r2SCAN+rVV10 predicts that the etch step (*N)(*O)2SiF + HF(g) → (*N)(*O)SiF2 + *OH (HF breaking the Si-O back bond) on amorphous Si2N2O with NH2, OH and NH surface densities of 1.7, 3.4 and 3.4 nm⁻², respectively (reacting Si (pre-reaction bonds Si–F 1.59, Si–O 1.62/1.62, Si–N 1.70 Å), 1.62 Å bond broken, 1.18 nm² slab cell) (remark: its edge-sharing tetrahedra may be unusually reactive; one patch of a glass that a learned potential made; one site of one small amorphous model; the surface is metastable, as it has a lower form) has a change in the slab's outward dipole per simulation cell from the unreacted surface to the products before desorption of 0.07 e Å.

HSE06 on r2SCAN geometries gives an O atom (bonded to 4 In; 3.09 Å from the defect) at an O vacancy holding two H (charge +2; as one H on metal and a hydroxyl; the missing O was bonded to 4 In; nearest metals In at 2.1 Å, In at 2.3 Å, In at 2.3 Å, In at 2.7 Å and Zn at 3.7 Å) in a-In-Zn-O (cation ratio In:Zn = 2:1) (remark: such values missed their lab check; a learned potential made the glass) a ¹⁷O quadrupolar coupling constant C_Q of 2.35 MHz.